* Th2N2BrCl (P21/m), -3% biaxial strain in the (001) plane: PBEsol energy relative to the unstrained cell 17.47 meV/atom, mean in-plane stress, positive in tension -5.051 GPa